Simulation summary

Q: What does r2SCAN+rVV10 give for Bi5La3Ti (P63/mcm, #193)?
A: The mass per unit volume is 9.43 g/cm^3, the decomposition energy (negative if stable) is -19 meV/atom, the cohesive energy Ec is 4.34 eV atom⁻¹ and the D(EF) is 0.33 per eV per atom.

Task: estimate the DFT-HSE06 result for Ti(SeO3)2 (P21/c).
Answer: calculated energy band gap 4.0 eV